| crystal | space group | functional | result |
|---|---|---|---|
| S2 Se3 Te2 Zn7 | No. 160 | r2SCAN | hole effective mass (harmonic mean over directions) 0.311 m_e |
| Be1 Te2 Zn1 | No. 31 | AM05 | hole effective mass (harmonic mean over directions) 0.288 m_e |
| F2 O1 Se1 Y2 | No. 166 | PBEsol | hole effective mass (harmonic mean over directions) 0.786 m_e; Hill shear modulus 57.26 GPa; polycrystalline Young's modulus (Hill) 147.6 GPa; C11 200.3 GPa; C12 99.87 GPa |
| Ca1 Cl2 Cs2 I2 | No. 139 | r2SCAN | hole effective mass (harmonic mean over directions) 1.266 m_e; highest zone-center phonon frequency of the computed cell 251.5 1/cm |
| BaPbPtO3 | C2/m | r²SCAN+rVV10 | hole effective mass (harmonic mean over directions) 1.579 m_e |
| Br3 Zn1 | No. 5 | LDA | hole effective mass (harmonic mean over directions) 1.841 m_e |
| InGaAl3Sb5 | Imm2 | PBEsol | hole effective mass (harmonic mean over directions) 0.115 m_e; Hill shear modulus 27.28 GPa; polycrystalline Young's modulus (Hill) 69.45 GPa; ν (Hill average) 0.273; HV (empirical estimate) 4.119 GPa |
| Se3 Te2 Zn5 | No. 160 | LDA | hole effective mass (harmonic mean over directions) 0.164 m_e |